DFT results

monoclinic MgCd2SeSTe [Cm] was studied in PBE0 (remark: doubtful: it includes the strain energy of another functional's geometry), where its enthalpy of mixing ΔH_mix from the Imm2 end members MgCd2S2Te and MgCd2Se2Te equals 1.264 meV per atom.